LMBJ predicts that MgHg2Te3 in Imm2 has a harmonic average of the effective mass of holes over crystal directions of 0.227 mₑ.

WC predicts that Ga2AlAs2P in P3m1, no. 156 has a harmonic average of the effective mass of holes over crystal directions of 0.172 mₑ.